amorphous InGaZnO4 with a surface OH density of 6.9 nm⁻², band of the Hf-Cl stretch of Cl bonded to Hf (one mode per cell) at the reacting site after the step O-H* + O-HfCl3* → (O)2HfCl2* + HCl (earlier: HfCl4 binds at O-H and loses Cl as HCl), 1.2 nm² supercell / rev-vdW-DF2 (remark: one small patch, and a learned potential made the glass; the product may have lower forms) / bond length averaged over the stretching bonds 2.377 Å
Si(111), with one CH3 on each top Si atom, band of the Si-C stretch of CH3 bonded to Si (9 modes per cell), 1.2 nm² cell / r2SCAN+rVV10 / bond length averaged over the stretching bonds 1.906 Å / longitudinal interatomic force constant (Cartesian IFC) of the bond 12.1 eV/Å²
α-cristobalite SiO2(101) with a single-silanol density of 4.9 nm⁻², band of the Si-O stretch of O bonded to Hf and Si (mixed with the Hf-O stretch of O bonded to Hf and Si; one mode per cell) at the reacting site after the step O-HfBr3* + H2S → O-HfBr2(SH)* + HBr (earlier: HfBr4 binds at O-H and loses Br as HBr), 1.6 nm² supercell / rev-vdW-DF2 (remark: the product may have lower forms) / bond length averaged over the stretching bonds 1.630 Å
hydroxylated α-Al2O3(1-102) (4.1 terminal OH/nm², 4.1 bridging OH/nm²), band of the O-H stretch of OH bonded to Al and Hf (the lower in wavenumber of 2 such; one mode per cell) at the reacting site after the step O-H* + HfCl4 → O-HfCl3* + HCl, 1.2 nm² supercell / DFT (PBEsol) (remark: the product may have lower forms) / bond length averaged over the stretching bonds 0.982 Å
β-phase Si3N4 (0001) surface with areal densities of 6.0 NH2/nm² and 6.0 NH/nm², band of the symmetric N-H stretch of weakly hydrogen-bonded NH2 bonded to Si (4 modes per cell) at the reacting site before the step Ru(chd)(CO)3 → Ru(chd)(CO)2* + CO (chd = 1,3-cyclohexadiene), 1.5 nm² supercell / r2SCAN+rVV10 / bond length averaged over the stretching bonds 1.011 Å / longitudinal interatomic force constant (Cartesian IFC) of the bond 41.8 eV/Å² / d(H···N) 2.24 Å
adsorbate-free TiN(100), band of the antisymmetric Hf-Cl stretch of Cl bonded to Hf and Ti (one mode per cell) at the reacting site after the step HfCl4 → HfCl3* + Cl*, 1.2 nm² supercell / rev-vdW-DF2 (remark: the product may have lower forms) / bond length averaged over the stretching bonds 2.386 Å
clean Ru(0001), band of the symmetric B-Cl stretch of Cl bonded to B and Ru (mixed with the Ru-B stretch of B bonded to two Cl and three Ru; one mode per cell) at the reacting site after the step BCl3 → BCl2* + Cl*, 1.0 nm² supercell / rev-vdW-DF2 (remark: the product may have lower forms) / bond length averaged over the stretching bonds 1.883 Å
amorphous HfO2 with a surface OH density of 6.7 nm⁻², band of the antisymmetric Hf-O stretch of OH bonded to two Hf (the lower in wavenumber of 2 such; one mode per cell) at the reacting site before the step O-HfCl3* + H2O → O-HfCl2(OH)* + HCl (earlier: HfCl4 binds at O-H and loses Cl as HCl), 1.2 nm² supercell / r2SCAN+rVV10 (remark: one small patch, and a learned potential made the glass) / bond length averaged over the stretching bonds 2.122 Å / longitudinal interatomic force constant (Cartesian IFC) of the bond 8.2 eV/Å²
hydroxylated (-111)-oriented monoclinic ZrO2 surface with 4.5 × 10¹⁴ bridging OH/cm², band of the symmetric Mo-O stretch of O bonded to Mo and Zr (one mode per cell) at the reacting site after the step O-H* + MoO2Cl2 → O-MoO2Cl* + HCl, 1.3 nm² supercell / DFT (PBEsol) (remark: the product may have lower forms) / bond length averaged over the stretching bonds 1.760 Å
AlN(10-10) surface with each top-layer Al capped by one OH and each top-layer N by one H, band of the antisymmetric C-H stretch of CH3 bonded to N (the higher in wavenumber of 2 such; 5 modes per cell) at the reacting site after the step O-H* + Hf(NMe2)4 → O-Hf(NMe2)3* + HNMe2, 0.9 nm² supercell / DFT (PBEsol) (remark: the product may have lower forms) / bond length averaged over the stretching bonds 1.106 Å
adsorbate-free GaN(10-10), band of the symmetric N-C stretch of CH3 bonded to N (4 modes per cell) at the reacting site after the step Hf(NMe2)4 → Hf(NMe2)3* + NMe2*, 1.0 nm² supercell / rev-vdW-DF2 (remark: the product may have lower forms) / bond length averaged over the stretching bonds 1.471 Å
fully OH-covered Si-face 4H-SiC(0001) surface (one OH on each surface Si), band of the O-H stretch of hydrogen-bonded OH bonded to Hf and Si (the higher in wavenumber of 2 such; one mode per cell) at the reacting site after the step O-H* + Hf(NMe2)4 → O-Hf(NMe2)3* + HNMe2, 1.0 nm² supercell / r2SCAN+rVV10 (remark: an idealized termination; the product may have lower forms) / bond length averaged over the stretching bonds 0.976 Å / longitudinal interatomic force constant (Cartesian IFC) of the bond 43.1 eV/Å² / d(H···O) 2.12 Å